low-density a-InGaZnO4 model with ρ = 5.53 g·cm⁻³, O atom (neighbours Ga at 1.82 Å (which has 4 O), Zn at 1.98 Å (5 O), In at 2.14 Å (4 O); 2.4 Å from the defect) at an O vacancy (charge 0; the missing O was bonded to 1 In and 2 Ga; nearest metals Ga at 1.6 Å, In at 1.7 Å, Ga at 2.5 Å, Zn at 3.0 Å and Ga at 3.5 Å) by r2SCAN (remark: not checked against measurements; a learned potential made the glass; with the core hole its sign may differ) → O 1s XPS binding energy shift (initial-state approximation) referenced to the mean of all O sites in the defect-free film -0.09 eV, initial-state chemical shift of the O 1s XPS binding energy from the same atom's defect-free value 0.40 eV